First-principles data

CsCl-type NiAl bicrystal with Cu-for-Ni substitution at its Σ5 (210)[001] symmetric tilt boundary, number of solute atoms per unit GB area = 1.36 nm⁻² by PBEsol (remark: not checked against measurements) -> segregation energy from the same sort of site in bulk NiAl (negative if bound) (most stable site) -0.29 eV